Within r2SCAN+rVV10, AlMe2(OiPr) adsorbed on Si(100)-(2×1), with one NH2 and one H on each dimer, and every NH2 on the same side of the row (intact molecule, surface coverage 0.85 nm^-2) is found to have a net Bader charge on the adsorbate of -0.01 e and a vacuum level shift on adsorption of 0.62 eV. CH2N* on ScSi(010) (Sc/Si termination, cell with c < a < b) was studied in rev-vdW-DF2, where its net Bader charge on the adsorbate equals -0.80 e, its work function change on adsorption (one adsorbate per 1.16 nm²) equals -0.03 eV and its highest harmonic wavenumber of the adsorbate equals 2927 cm-1. Within rev-vdW-DF2, Pt(CH3)2(CO)2 adsorbed on Si-terminated PtSi(011) (axes b < a < c) precovered with 17.7 Pt per nm² (1.58 nm² cell) (remark: an adsorbed state may be short-lived; it may split as it lands) is found to have a net Bader charge on the adsorbate of 0.03 e, a work function change on adsorption of -0.14 eV and a highest harmonic wavenumber of the adsorbate of 3089 cm-1. MoOCl4 on Mo3Si(110) with Si termination and an I precoverage of 5.2 per nm² (1.35 nm² surface supercell) was studied in rev-vdW-DF2, where its net Bader charge on the adsorbate equals -1.22 e, its work function change on adsorption equals 0.60 eV and its highest harmonic wavenumber of the adsorbate equals 657 cm-1. SiHCl3 adsorbed on chlorinated rutile TiO2(110), with 2.6 terminal Cl and 2.6 bridging Cl per nm² (coverage 0.87 per nm², intact) was studied in r2SCAN+rVV10, where its net Bader charge on the adsorbate equals 0.04 e and its vacuum level shift on adsorption equals -0.22 eV. SiH2Cl on TaSi2(10-12) with Si termination and an Cl precoverage of 9.2 per nm² (1.53 nm² surface supercell) was studied in rev-vdW-DF2 (remark: the surface itself rearranges; the layer rearranges into a higher form than its reference, and a lower one may exist; the layer has a lower arrangement that the search missed; may include a further rebuilding of the surface; the layer is metastable), where its net Bader charge on the adsorbate equals 0.10 e, its work function change on adsorption equals 0.07 eV and its highest harmonic wavenumber of the adsorbate equals 2207 cm-1. Within rev-vdW-DF2, atomic C adsorbed on Mo(110) precovered with 6.2 Br per nm² (1.12 nm² cell) is found to have a net Bader charge on the adsorbate of -1.31 e, a work function change on adsorption of 0.01 eV and a highest harmonic wavenumber of the adsorbate of 772 cm-1. Within r2SCAN+rVV10, RuCp2 adsorbed on hydroxylated α-Al2O3(0001), with 5.1 terminal OH and 5.1 bridging OH per nm² (intact molecule, surface coverage 0.73 nm^-2) (remark: a bond of the surface opens) is found to have a net Bader charge on the adsorbate of 0.11 e and a vacuum level shift on adsorption of -1.29 eV. Within rev-vdW-DF2, adsorbed Al(C2H5)3 on RhAl(110) (mixed Al/Rh termination, F precoverage 9.9 nm⁻²) (1.01 nm² surface supercell) (remark: the surface itself rearranges; the layer rearranges into a lower form than its reference; it may split as it lands; the layer has a lower arrangement that the search missed; the search may have missed a lower arrangement of the layer; may include a further rebuilding of the surface) is found to have a net Bader charge on the adsorbate of 0.80 e, a work function change on adsorption of -1.01 eV and a highest harmonic wavenumber of the adsorbate of 3071 cm-1. Within rev-vdW-DF2, Ir(C2H4)2Cp adsorbed on Ir(211) precovered with 1.6 (Cp) per nm² (1.82 nm² surface supercell) is found to have a net Bader charge on the adsorbate of -0.39 e, a work function change on adsorption of -0.25 eV and a highest harmonic wavenumber of the adsorbate of 3142 cm-1. COOH adsorbed on O-precovered Ru(0001) with 5.9 O atoms per nm² (1.02 nm² surface supercell) was studied in rev-vdW-DF2, where its net Bader charge on the adsorbate equals -0.21 e, its work function change on adsorption equals -0.04 eV and its highest harmonic wavenumber of the adsorbate equals 3310 cm-1. Within rev-vdW-DF2, atomic iodine on the (111) surface of rhodium precovered with 1.9 ethylcyclopentadienyl groups per square nanometer (1.57 nm² surface supercell) is found to have a net Bader charge on the adsorbate of -0.13 e, a work function change on adsorption of 0.03 eV and a highest harmonic wavenumber of the adsorbate of 116 cm-1. Within rev-vdW-DF2, Ta(CH3)2(NH)Cl2 adsorbed on the N-terminated (10-11) surface of ε-TaN (remark: some starts fell apart, so it may be short-lived) is found to have a net Bader charge on the adsorbate of -1.03 e, a work function change on adsorption (one adsorbate per 1.12 nm²) of 0.31 eV and a highest harmonic wavenumber of the adsorbate of 3242 cm-1. atomic Cl adsorbed on Si-terminated C54-TiSi2(111) precovered with 3.9 (Cp) per nm² (1.82 nm² surface supercell) was studied in rev-vdW-DF2 (remark: the surface itself rearranges; the layer has a lower arrangement that the search missed), where its net Bader charge on the adsorbate equals -0.70 e, its work function change on adsorption equals 0.01 eV and its highest harmonic wavenumber of the adsorbate equals 236 cm-1. Within rev-vdW-DF2, Ni(EtCp)2 adsorbed on Al/Ni-terminated NiAl(110) precovered with 4.9 C2H5 per nm² (1.64 nm² surface supercell) is found to have a net Bader charge on the adsorbate of 0.18 e, a work function change on adsorption of -0.39 eV and a highest harmonic wavenumber of the adsorbate of 3155 cm-1. Within rev-vdW-DF2, Zr(CH3CH(CH2)CH3)I3 adsorbed on Al-terminated D023-ZrAl3(110) is found to have a net Bader charge on the adsorbate of -1.32 e, a work function change on adsorption (one adsorbate per 1.47 nm²) of -0.11 eV and a highest harmonic wavenumber of the adsorbate of 2994 cm-1.